SrCaTe2 [R3m] was studied in PET-OMat-S (machine-learned potential), where its V/N equals 35.6 Å^3/atom. tetragonal ZrAlSe [P4/nmm] was studied in r²SCAN, where its density ρ equals 5.490 g/cm³, its average nearest-neighbor distance equals 2.721 Å, its a equals 3.705 Å, its lattice parameter c equals 8.690 Å and its Al-site bond length averaged over the 4 nearest neighbours equals 2.620 Å. orthorhombic SrLaIr [Cmcm] was studied in HSE06, where its softest optical mode frequency at q = 0 (negative if unstable) equals 25.74 cm^-1. Within GGA-PBEsol, monoclinic La$_2$In$_3$Sn [Cm] is found to have a bulk modulus of 60 GPa. tetragonal LaMnRuP$_2$ [I$\bar{4}$m2] was studied in GGA-PBEsol, where its V/N equals 16.2 Å^3/atom. Within PET-OMat-S (machine-learned potential), tetragonal NiAuIn$_4$ [P4/mmm] is found to have a polycrystalline shear modulus in the Voigt-Reuss-Hill approximation of 26.81 GPa, an aggregate Young's modulus Y (VRH) of 69.99 GPa, an elastic tensor component C$_{11}$ of 95.03 GPa, an elastic tensor component C$_{12}$ of 39.90 GPa, an elastic tensor component C$_{13}$ of 44.71 GPa and an elastic tensor component C$_{33}$ of 90.07 GPa. GaAl2P3 [I-4m2] (+2% biaxial strain in the (001) plane) was studied in r²SCAN, where its V/N equals 20.8 Å^3/atom. Within LDA, monoclinic Mg$_5$TaO$_6$ [C2/m] (remark: doubtful: a missing or small moment may come from starting with too little spin, or none) is found to have a mean density of states in a window of roughly ±0.4 eV centred on E$_F$ of 0.536 states/eV per atom. rhombohedral Hf$_2$V$_3$Mn [R$\bar{3}$m] was studied in LDA, where its V/N equals 14.6 Å^3/atom. trigonal Be$_5$MgS$_4$Te$_2$ [P3m1] was studied in HSE06, where its V/N equals 18.3 Å^3/atom. Within HSE06, rhombohedral Ga$_2$AlB$_2$P$_5$ [R3m] is found to have a computed minimum vertical band gap of 1.616 eV and a harmonic mean of the directional hole effective masses of 0.301 m₀. Rb2NaZnF6 [Fm-3m] was studied in MS-PBEl (remark: doubtful: it includes the strain energy of another functional's geometry), where its formation enthalpy equals -2.29 eV per atom. tetragonal MgCdSeS [I4$_1$md] was studied in HSE06, where its V/N equals 20.4 Å^3/atom. Within HSE06, rhombohedral Ta$_2$Ni$_3$Ir [R$\bar{3}$m] (remark: without LO-TO splitting) is found to have a top zone-centre optical mode of 402 cm^-1. Within GGA-PBEsol, monoclinic BiO$_2$ [C2/c] is found to have a softest optical mode frequency at q = 0 (negative if unstable) of 51.53 cm^-1, an average high-frequency dielectric constant of 7.425 and a zero-frequency electronic refractive index (directional average) of 2.725. triclinic Rb$_3$LuBr$_5$Cl [P1] was studied in GGA-PBEsol, where its average high-frequency dielectric constant equals 2.794 and its zero-frequency electronic refractive index (directional average) equals 1.671.